First-principles data

Task: estimate the PBEsol+DMFT result for Mn3Sn2 (#62) (-0.75% isotropic strain within the (001) plane).
Answer: max. long-lived d moment (PM state) 2.668 Bohr magnetons and largest instantaneous d-shell moment m_inst 3.056 Bohr magnetons

Q: What does PBEsol+DMFT give for LaCoPb (#129)?
A: The max. long-lived d moment (PM state) is 0.936 Bohr magnetons, the largest instantaneous d-shell moment m_inst is 1.613 Bohr magnetons and the quasiparticle mass enhancement factor m*/m_b is 2.983.